According to ωB97M-V/SMD//B3LYP-D4, aqueous-phase scission of the silicon–nitrogen bond in SiF3-NHBH2 (a molecular model for SiBN) by the HF2⁻ ion (plus 3 explicit H2O, etchant conc. 1 M, proceeding associatively) (remark: this method missed its lab check; ωB97M-V's Si-N barriers are far below those from measured etch rates) has a gas-phase electronic part of the Gibbs energy barrier at 25 °C of 99.8 kJ/mol, a continuum solvation part of the Gibbs energy barrier at 25 °C of -48.7 kJ/mol, a zero-point part of the Gibbs energy barrier at 25 °C of 0.4 kJ/mol, a thermal enthalpy part of the Gibbs energy barrier at 25 °C of 1.8 kJ/mol and an entropic (-TΔS) part of the Gibbs energy barrier at 25 °C of -3.8 kJ/mol.
According to ωB97M-V/SMD//B3LYP-D4, the scission of the Si-N bond of Si(OH)3-NHSiH3 (a Si3N4 model cluster) by HF2⁻ in aqueous solution (plus 4 explicit H2O, etchant conc. 1 M, proceeding associatively) (remark: this method missed its lab check; ωB97M-V's Si-N barriers are far below those from measured etch rates) has a gas-phase electronic part of the Gibbs energy barrier at 25 °C of -70.1 kJ/mol, a continuum solvation part of the Gibbs energy barrier at 25 °C of 47.3 kJ/mol, a zero-point part of the Gibbs energy barrier at 25 °C of 13.6 kJ/mol, a thermal enthalpy part of the Gibbs energy barrier at 25 °C of -5.9 kJ/mol and an entropic (-TΔS) part of the Gibbs energy barrier at 25 °C of 64.9 kJ/mol.
According to ωB97M-V/SMD//B3LYP-D4, HF2⁻-induced splitting of the Hf–N bond in the oxidized hafnium nitride surface model HfF3-NHHf(OH)3 under aqueous conditions (3 additional explicit H₂O, etchant at 1 mol L⁻¹, path starting with binding of the new group at the metal center) (remark: this method missed its lab check; the metal has fewer neighbors than in many solids, so may react far more easily than its film; the metal may hold too few waters; ωB97M-V's barriers on metals are below measured ones; forms with a further bridge, which can be much lower, were left out) has a gas-phase electronic part of the Gibbs energy barrier at 25 °C of 144.7 kJ/mol, a continuum solvation part of the Gibbs energy barrier at 25 °C of -73.6 kJ/mol, a zero-point part of the Gibbs energy barrier at 25 °C of -5.2 kJ/mol, a thermal enthalpy part of the Gibbs energy barrier at 25 °C of 0.1 kJ/mol and an entropic (-TΔS) part of the Gibbs energy barrier at 25 °C of 0.3 kJ/mol.
At the ωB97M-V/SMD//B3LYP-D4 level, the cleavage of the Si–Ge bond by aqueous F⁻ in the SiF3-Ge(SiH3)3 cluster model of SiGe (plus 3 explicit H2O, etchant conc. 1 M, proceeding associatively) (remark: this method missed its lab check; rough, as its top isn't a saddle; ωB97M-V's barriers for Ge and SiGe are far above those from measured etch rates) shows a gas-phase electronic part of the Gibbs energy barrier at 25 °C of -68.1 kJ/mol, a continuum solvation part of the Gibbs energy barrier at 25 °C of 29.4 kJ/mol, a zero-point part of the Gibbs energy barrier at 25 °C of 7.7 kJ/mol, a thermal enthalpy part of the Gibbs energy barrier at 25 °C of -0.3 kJ/mol and an entropic (-TΔS) part of the Gibbs energy barrier at 25 °C of 57.7 kJ/mol.
At the ωB97M-V/SMD//B3LYP-D4 level, the aqueous cleavage of the Si-N bond of Si(OSiH3)(NH2)2-NHSiH3 (a cluster model of silicon oxynitride) by HF with H3PO4 (3 further explicit waters, etchant at 1 mol/L, its parts already together, associative path) (remark: this method missed its lab check; probably overstates the barrier, as another protonated group would leave first; another of the molecules may react from a side branch more easily; ωB97M-V's Si-N barriers are far below those from measured etch rates) shows a gas-phase electronic part of the Gibbs energy barrier at 25 °C of 116.0 kJ/mol, a continuum solvation part of the Gibbs energy barrier at 25 °C of -20.0 kJ/mol, a zero-point part of the Gibbs energy barrier at 25 °C of -9.0 kJ/mol, a thermal enthalpy part of the Gibbs energy barrier at 25 °C of 2.5 kJ/mol and an entropic (-TΔS) part of the Gibbs energy barrier at 25 °C of -8.3 kJ/mol.
At the ωB97M-V/SMD//B3LYP-D4 level, aqueous-phase scission of the titanium–oxygen bond in Ti(OH)3-OTi(OH)3 (a molecular model for TiO2) by the OH⁻ ion (1 further explicit water, etchant at 1 mol/L, hydrolysis) (remark: this method missed its lab check; the metal has fewer neighbors than in many solids, so may react far more easily than its film; the metal may hold too few waters; with so few waters the barrier may be far off; ωB97M-V's barriers on metals are below measured ones; forms with a further bridge, which can be much lower, were left out) shows a gas-phase electronic part of the Gibbs energy barrier at 25 °C of 24.4 kJ/mol, a continuum solvation part of the Gibbs energy barrier at 25 °C of 13.1 kJ/mol, a zero-point part of the Gibbs energy barrier at 25 °C of -7.6 kJ/mol, a thermal enthalpy part of the Gibbs energy barrier at 25 °C of -0.9 kJ/mol and an entropic (-TΔS) part of the Gibbs energy barrier at 25 °C of -0.1 kJ/mol.
At the ωB97M-V/SMD//B3LYP-D4 level, the aqueous oxidation of the Si-Si bond of SiF3-Si(SiH3)2GeH3 (a cluster model of SiGe) by peracetic acid (3 further explicit waters, etchant at 1 mol/L, multistep oxidation) (remark: this method missed its lab check) shows a gas-phase electronic part of the Gibbs energy barrier at 25 °C of 26.2 kJ/mol, a continuum solvation part of the Gibbs energy barrier at 25 °C of -44.5 kJ/mol, a zero-point part of the Gibbs energy barrier at 25 °C of 2.3 kJ/mol, a thermal enthalpy part of the Gibbs energy barrier at 25 °C of -0.3 kJ/mol and an entropic (-TΔS) part of the Gibbs energy barrier at 25 °C of 59.1 kJ/mol.